Simulation summary

[r2SCAN+rVV10] Hg1 Sn1 Te4 Tl2 (space group I4̄2m): shear modulus = 15 GPa, Young's modulus = 37 GPa